Task: estimate the MACE-MPA-0 (machine-learned potential) result for In4PAs2Sb (No. 8) (-2.25% (001) biaxial strain, out-of-plane dimension fixed).
Answer: energy relative to the unstrained cell 11.54 meV/atom and mean in-plane stress, positive in tension -2.845 GPa

Task: estimate the EAM (force field) result for D022 TiAl3 (+3% (001) biaxial strain, out-of-plane dimension fixed) (remark: doubtful: it relaxed to a cell whose proportions differ from the given one's by over 8%).
Answer: energy relative to the unstrained cell 21.72 meV/atom and mean in-plane stress, positive in tension 6.247 GPa

Q: What does DFT (LDA) give for TiMo (No. 65)?
A: The density of states within about 0.2 eV of the Fermi level is 1.086 states/eV per atom and the mean Fermi velocity is 4.855 10⁵ m/s.

Q: What does CHGNet 0.3.0 (machine-learned potential) give for CaSnO3 (Pm-3m) (on the lattice of SrSnO3)?
A: The bulk modulus is 134 GPa.
Measurements on unstrained CaSnO3 (Pnma) find a bulk modulus of 163 GPa.

Task: estimate the DFT-PBE result for PbGeCO6 (No. 3) (under 7.5 GPa pressure).
Answer: volume 13 Å³ per atom

Q: What does rev-vdW-DF2 give for AlB2N3 (No. 156) (remark: doubtful: the average over energy may be far from the value at the Fermi level itself, and can even change the other way)?
A: The density of states within about 0.4 eV of the Fermi level is 0.179 states/eV per atom.

Q: What does DFT (LDA) give for Ruddlesden-Popper Ba2SnO4?
A: The calculated band gap is 2.9 eV.

Task: estimate the Stillinger-Weber (force field) result for 15R-ZnS (No. 160) (under uniaxial strain of -1% in the [1-100] direction).
Answer: energy relative to the unstrained cell 0.401 meV/atom and uniaxial stress, positive in tension -0.660 GPa

Q: What does PET-OMat-S (machine-learned potential) give for Ag5Cl3I2 (Immm) (+1% biaxial strain in the (001) plane)?
A: The energy relative to the unstrained cell is 0.565 meV/atom and the mean in-plane stress, positive in tension is 0.368 GPa.

Task: estimate the DFT-PBEsol result for MgSiN2 (No. 160).
Answer: lowest optical phonon at the zone centre (negative if imaginary) 198.1 cm⁻¹, mean electronic relative permittivity 4.828 and long-wavelength refractive index (mean over directions) 2.197

Q: What does DFT (LDA) give for GaSb3Se3Te3 (No. 8)?
A: The calculated band gap is 0.0 eV.

Task: estimate the DFT-PBEsol result for V3CrO8 (No. 65).
Answer: formation energy -2.3 eV per atom